Simulation summary

With RPBE//rev-vdW-DF2, we obtain for an adlayer of CH3C on Al-terminated Ni2Al3(10-11) (1.21 nm² cell) (remark: not checked against measurements; the surface itself rearranges) a ΔE$_{f}$ per adsorbate at 9.1 nm^-2 vs. CH$_{4}$(g) and H$_{2}$(g), mean of 2.97 eV.

Calculations on an In atom (bonded to 6 O; to 7 O without the defect; 2.45 Å from the defect) at an O vacancy (charge +2; the missing O was bonded to 2 In and 2 Zn; nearest metals Zn at 2.4 Å, In at 2.5 Å, Zn at 2.7 Å, In at 2.8 Å and Zn at 2.9 Å) in amorphous In-Zn oxide (In:Zn = 1:1) with LAK on r²SCAN geometries (remark: such values missed their lab check, which had only other elements; a learned potential made the glass) yield a quadrupole coupling constant C_Q of ¹¹⁵In of -166 MHz.

With HSE, we obtain for the C$_\text{O}$–Mg$_\text{Zr}$ complex in monoclinic ZrO$_{2}$ (P2$_{1}$/c, monoclinic) (lowest-energy configuration for each charge state) (remark: not checked against measurements) a lowest eigenvalue of the elastic dipole tensor in charge state +2, with the Fermi level at the VBM (positive for lattice expansion) of -0.7 eV, a second-largest principal value of the elastic dipole tensor P$_{ij}$ at q = +2 with the Fermi level at the valence band edge (positive sign for expansion) of 1.8 eV and a maximum eigenvalue of the elastic dipole tensor P$_{ij}$ for q = +2 and E$_{F}$ = E$_{VBM}$ (positive = expansive) of 5.3 eV.

Calculations on the reaction O-Ta(NMe2)4* → O-TaH(NMe2)3* + MeN=CH2 (β-hydride elimination; following O-H* + Ta(NMe2)5 → O-Ta(NMe2)4* + HNMe2; the grafted Ta is bonded to one O of the surface) on α-cristobalite SiO2(101) with 4.9 single silanols per nm² (1.63 nm² cell) with r²SCAN+rVV10 (remark: not checked against measurements) yield an energy of reaction including desorption of the gaseous product of 2.24 eV, a reaction energy to the infinitely separated products, at the most favorable site found of 2.02 eV, an E$_{adsorbed}$ products − E$_{reactants}$, before desorption of 1.72 eV and an energy cost of releasing the product molecule from the surface into the gas phase of 0.52 eV.